Computed values

| compound | space group | system | method | remark | result |
|---|---|---|---|---|---|
| O-vacancy defect in a-In-Ga-Zn-O of metal composition In:Ga:Zn = 1:1:2 (atomic) | - | - | DD-PBE0 | a learned potential made the glass; not checked against measurements | sample-to-sample σ of the long-range E$_m$ referenced to the deepest site, q = +2 0.16 eV |
| reaction H$_2$* → 2 H* on Ru(10$\bar{1}$5) precovered with 1.8 dmbd per nm² | - | 1.69 nm² cell, dmbd: 2,3-dimethylbutadiene | rev-vdW-DF2 | this method missed its lab check on clean surfaces' barriers; an adsorbed state may be short-lived; it may split as it lands; no saddle was found on the path | energy of the highest point on the proposed path relative to the adsorbed reactant 0.00 eV |
| adsorbed RuCl2(CO)3 on the mixed Ru/Si-terminated (110) surface of CsCl-type RuSi with a precoverage of 4.1 I atoms per nm² | - | A = 0.97 nm² | rev-vdW-DF2 | - | minimum bond length from adsorbed-species chlorine to surface ruthenium 2.51 Å; r$_{max}$(Ru–C), adsorbate-internal bonds 1.91 Å; r(C–O) within the adsorbate 1.15 Å; r$_{max}$(Ru–Cl), adsorbate-internal bonds 2.46 Å |
| amorphous oxide with a metal composition of In:Ga:Zn = 10:1:1 | - | Ga atom (bonded to 4 O; 2.77 Å from the defect) at an O vacancy holding two H (charge +2; as one H on metal and a hydroxyl; the missing O was bonded to 2 Ga and 1 Zn; nearest metals Ga at 1.8 Å, Zn at 1.9 Å, Ga at 2.8 Å, Ga at 3.2 Å and In at 3.5 Å) | r²SCAN | such values missed their lab check; a learned potential made the glass; the sign means little, as η is near 1 | gallium-71 quadrupolar coupling C_Q -17.7 MHz; EFG asymmetry parameter η 0.98 |
| gas-phase ion-pair formation e⁻ + VCl3(OEt) → VCl2(OEt)⁺ + Cl⁻ + e⁻ | - | - | CCSD(T)//ωB97X-D3(BJ) | not checked against measurements; some of this molecule's thresholds have a large triples correction | E$_{th}$ (thermochemical, 0 K) 7.95 eV |
| reaction Ni(iPr-amd)2* → Ni(iPr-amd)* + iPr-amd* on Al-terminated Ni2Al3(10-11) | - | iPr-amd: N,N'-diisopropylacetamidinate | r²SCAN+rVV10//rev-vdW-DF2 | the same calculation in rev-vdW-DF2 missed its lab check | energy barrier for the surface reaction from the adsorbed initial state 0.67 eV; transition-state energy referenced to the vapour-phase reactant -4.58 eV |
| the aqueous cleavage of the Si-Si bond of SiH(SiH3)F-SiH3 (a cluster model of silicon) by water (helped by NH3) | - | 3 further explicit waters, etchant at 1 mol/L, associative path | LC-ωPBE-D3(BJ)/SMD//B3LYP-D4 | this method missed its lab check | relative Gibbs energy of the pre-reactive complex (25 °C, separated reactants as zero) 21.4 kJ/mol; G(TS1) − G(separated reactants) for Si–O bond formation with H transfer at 25 °C 19.8 kJ/mol; free energy of the adduct intermediate relative to the isolated reactants at 25 °C 14.3 kJ/mol; Gibbs energy ΔG of the second TS (silicon–silicon bond cleavage and hydrogen transfer) relative to the separate reactants at 25 °C 61.9 kJ/mol; ΔG of the product complex vs. separated reactants (25 °C) -81.9 kJ/mol |
| rutile SnO2 | P42/mnm | Pt on Sn's site | DD-RSH-CAM | spin-orbit coupling matters here, and is left out; less sure for a partly filled d or f shell; a charge may not be stable; the host's gap may be too wide | trap level E$_t$ − E$_v$ (1+/0) 1.43 eV; trap depth E$_c$ − E$_t$ (1+/0) 2.72 eV |
| H atom adsorbed on Rh(211) at a C precoverage of 7.5 nm⁻² | - | 1.07 nm² surface supercell | RPBE//rev-vdW-DF2 | the same calculation in rev-vdW-DF2 missed its lab check on clean surfaces; the surface itself rearranges; the search may have missed a lower arrangement of the layer; may include a further rebuilding of the surface | E$_f$ [reference species: H$_2$(g)] -0.46 eV; adsorption energy relative to that on the clean surface (positive = destabilized) -0.03 eV |
| amorphous oxide with a metal composition of In:Ga:Zn = 3:2:1 | - | O atom (bonded to 1 In, 2 Ga and 1 Zn at 1.93 to 2.16 Å), sample 8, generated by quenching, no defect introduced | LAK on r²SCAN geometries | such values missed their lab check; a learned potential made the glass | C_Q(¹⁷O) 1.00 MHz |
| clean c-TaN(100) with a distorted structure | - | Ge atom (in Cl2Ge; bonded to 2 Cl, and to Ta of the surface) of reacted GeCl4 (split into Cl2Ge (on Ta) and 2 × Cl (on Ta)), surface coverage 0.65 nm⁻² | RPBE ΔSCF on r²SCAN+rVV10 geometries | not checked against measurements; the thin slab distorts; the surface is metastable, as it has a lower form; the slab is probably too thin, so it may be 0.4 eV off; a 3p hole stands in for the 3d one; other products may be lower | XPS chemical shift of Ge 3d5/2 vs. Ge bonded to 4 Cl in GeCl$_4$(g) (adsorbate-free surface work function added) -6.46 eV |
| the reaction CH4* → CH3* + H* on Si/Ti-terminated Ti5Si3(0001) | - | - | r²SCAN+rVV10//rev-vdW-DF2 | not checked against measurements; run without spin, with rev-vdW-DF2's change with spin added; the program warned about an electronic state | energy change of the surface reaction, each species adsorbed on its own -1.98 eV |
| product complex of the gas-phase ligand exchange Rh(Me-amd)(CO)2 + Al(CH3)3 → Rh(CH3)(CO)2 + Al(Me-amd)(CH3)2 | - | singlet; Me-amd: N,N'-dimethylacetamidinate | ωB97X-D3(BJ) | - | Rh–N distance (bond broken in the reaction) 2.08 Å; rhodium-nitrogen bond order from Mayer analysis for the bond that the reaction breaks 0.40; Al–C distance (bond broken in the reaction) 3.05 Å; aluminum-carbon bond order from Mayer analysis for the bond that the reaction breaks 0.05; d(Rh–C) for the bond formed by the reaction 2.08 Å; Rh-C Mayer bond order (bond formed by the reaction) 0.95 |
| silicon carbide | P6$_3$mc, no. 186 | W_Si at a 90° Si-core Shockley partial on the (0001) basal plane, 4H polytype, Burgers vector 1/3⟨1-100⟩, line along ⟨11-20⟩, glide plane (0001), core structure: glide set, with the double-period reconstruction, one defect per 12.3 Å of line | dielectric-dependent r²SCAN hybrid on r²SCAN geometries | the same calculation in r2SCAN missed its lab check in Si | dislocation binding energy with the Fermi level at the middle of the band gap, positive if attractive, defect charge +1 in the bulk and 0 at the dislocation core 1.24 eV |
| isolated Cu adatom on monolayer WS$_2$ under 1.5% biaxial tensile strain | - | - | HSE06+D3(BJ)//r²SCAN+rVV10 | the same calculation in r2SCAN+rVV10 missed its lab check on metal adatoms | adatom adsorption energy, E$_{ads}$ = E(slab+atom) − E(slab) − E(atom) -1.127 eV |
| adsorbate-free hexagonal-phase La$_2$O$_3$(0001) | - | ordered monolayer of the thiol C12H26S (R-SH → RS* + H*, R = dodecyl, H* on a surface anion), coverage 2.99 molecules nm⁻², 2 per surface cell | optB88-vdW on rev-vdW-DF2 geometries | this kind of calculation missed its lab check; such changes were mostly too negative; includes a rearrangement of the surface | work function change upon coating (vacuum level shift, no band bending) -0.10 eV |
| cleavage of the Si–N bond in the silicon nitride model cluster Si(NH$_2$)$_2$(OH)-N(SiH$_3$)$_2$ by aqueous OH⁻ in the presence of N(CH$_3$)$_4$⁺ | - | associative mechanism, not the lowest pathway located, 3 additional explicit waters, preformed etchant complex at 1 mol/L | ωB97M-V/SMD//B3LYP-D4 | this method missed its lab check; ωB97M-V's Si-N barriers are far below those from measured etch rates | Gibbs free energy of activation ΔG‡ at 25 °C for the greatest climb from the reactants or any previously reached minimum 65.8 kJ/mol |
| HCOOH/Ir(111) with 1.9 EtCp nm⁻² preadsorbed | - | 1.61 nm² surface supercell | r²SCAN+rVV10//rev-vdW-DF2 | the same calculation in rev-vdW-DF2 missed its lab check on clean surfaces | energy of adsorption (negative = exothermic) -0.70 eV |
| galena (lead(II) sulfide) | - | Pd interstitial | r²SCAN+rVV10 | - | r$_{min}$(Pd–S), charge state q = 0 2.32 Å |
| formation of 2 SiH$_3$* from Si$_2$H$_6$* on Mo(110) at a precoverage of 1.7 (CH$_3$)$_3$CN nm⁻² | - | 1.75 nm² surface supercell | harmonic transition-state theory on RPBE//rev-vdW-DF2 | an adsorbed state may be short-lived; only a state on top of the layer, and a chemisorbed one may have been missed; it may split as it lands; the path may rise further; only an estimate, as no saddle converged; further bonds break past the saddle; the reactant is unbound in this method, so this means little | log10(k$_f$/s⁻¹) at 200 °C -0.4; log10(k$_f$/s⁻¹) at 300 °C 1.5; log10(k$_f$/s⁻¹) at 400 °C 2.9 |
| boron arsenide | F$\bar{4}$3m, no. 216 | shear plane (001), shear direction [100], remaining stresses zero | RPBE | not checked against measurements | engineering shear strain γ$_m$ corresponding to the stress maximum 35 % |
| Si-terminated C49-TiSi$_2$(021) with subsurface interstitial N | - | axes a < c < b, the most weakly bound atom of an adsorbed layer of 4.9 N atoms/nm² (4 per cell), with the others left on the surface, most stable site up to 2.37 Å deep | r²SCAN+rVV10 on rescaled rev-vdW-DF2 geometries | the same calculation in rev-vdW-DF2 missed its lab check on pure metals; the real surface would probably be partly covered by its own adatoms | ΔE relative to on-surface N 0.88 eV |
| 2×1-reconstructed (100) face of silicon with each row consisting of identically oriented NH$_2$–Si–Si–H dimers | - | band of the Si-N stretch of NH2 bonded to Si (4 modes per cell) at the reacting site before the step N-H* + HfCl4 → N-HfCl3* + HCl, 1.2 nm² supercell | r²SCAN+rVV10 | - | average length of the bonds undergoing the stretching vibration 1.743 Å; longitudinal Cartesian force constant between the bonded atoms 19.9 eV/Å² |
| HfF4(-111) | - | reaction Hf(hfac)3* + F* + Hhfac(g) → Hf(hfac)4* + HF(g) at a top Hf atom (originally bonded to 6 F), 1.78 nm² cell | ωB97M-V//r²SCAN+rVV10 | not checked against measurements; a state may be metastable | ligand uptake energy (negative = exothermic) 1.34 eV |